First-principles data

crystal  symmetry  system  method  remark  result
monoclinic HfO<sub>2</sub>  -  S on the O site, net charge +2, oxygen site of coordination number 3, defect symmetry C1  PBEsol at r²SCAN's lattice  -  bond length r(S–O) in the defect centre 1.728 Å
Mo interstitial inside the layer of free-standing monolayer 2H-WS<sub>2</sub>  -  -  HSE06  the same atoms are lower as another defect; such values missed their lab check  (0/+1) CTL above the VBM 0.24 eV; (0/+1) CTL below the CBM 2.12 eV; ε(+1/0) − E<sub>vac</sub> -5.88 eV
P21/c ZrO<sub>2</sub> with 12.5% of the cations replaced by Eu, charge-balanced by O vacancies at 3.12% site concentration  -  no applied stress, one SQS realization with cell contents Zr<sub>28</sub>Eu<sub>4</sub>O<sub>62</sub>  r²SCAN+rVV10  -  mean q<sub>B</sub>(Eu) 2.21 e; mean q<sub>B</sub>(Zr) 2.67 e; mean q<sub>B</sub>(O) -1.35 e
ordered Ga<sub>0.25</sub>Al<sub>0.75</sub>P  P-43m  K on the Al site, ordered phase of the alloy  r²SCAN with HSE06 band edges  -  most positive stable charge 1 e; lowest stable charge state q -2 e